## an SnS-type monolayer of SiGeSeTe (Si and Te above, Ge and Se below), relaxed from a polar start
r2SCAN meta-GGA results
remark: not checked against measurements; another form is lower than the polar one
valence band edge referenced to the upper vacuum level: -4.304 eV
CBM energy referenced to the top-surface vacuum level: -3.453 eV

## PtSSe (Se-Pt-S from the top) on PtSe2 in the AbC BcA stacking, sites lettered from the bottom, anions in capitals, strained to a common lattice
HSE06 on r²SCAN+rVV10 geometries results
remark: not checked against measurements
VBM relative to the vacuum level above (at 0.24 of the way from Γ to K): -5.327 eV
layer-resolved VBM weight (layer 1, numbered bottom to top): 67 %
layer-resolved VBM weight (layer 2, numbered bottom to top): 33 %
vacuum-aligned CBM (top-side vacuum, 0.48 of the way from Γ to M): -4.001 eV
CBM weight on layer 1 from the bottom: 17 %
CBM weight on layer 2 from the bottom: 83 %

## PtSSe (S-Pt-Se from the top) on HfS2 in the AbC BcA stacking, sites lettered from the bottom, anions in capitals, strained to a common lattice
optB86b-vdW results
remark: not checked against measurements
valence band edge referenced to the upper vacuum level: -6.511 eV
CBM energy referenced to the top-surface vacuum level: -5.974 eV

## monolayer AgAlP2S6 in the CuInP2S6 structure, relaxed from a polar start, dipole pointing up
DFT-LDA results
remark: not checked against measurements; it has no polar well
valence band edge referenced to the upper vacuum level: -5.886 eV
CBM energy referenced to the top-surface vacuum level: -3.852 eV